Q: What does PBEsol give for the (100) surface of TbAu2Si2 (I4/mmm) (6.4 Å film)?
A: The work function is 4.43 eV.

Task: estimate the mBEEF result for Mg2Cd2Hg4Te7Se (I4mm) (remark: doubtful: it includes the strain energy of another functional's geometry).
Answer: formation energy -0.30 eV per atom

Task: estimate the HSE06 result for a neutral native S interstitial in CdZn7S7Se (Pm) (32 atoms per supercell, pure elements as reference) (remark: doubtful: it includes the strain energy of another functional's geometry).
Answer: formation energy 2.23 eV

Q: What does PBEsol give for the (100) surface of La3Pd2Si2N3 (I4/mmm) (7.7 Å film)?
A: The work function is 2.88 eV.